Simulation summary

Formula & Space group & Functional & Atomic volume [Å^3/atom] \\
\hline
K₂TlRhF₆ & Fm3̄m & r2SCAN meta-GGA & 18 \\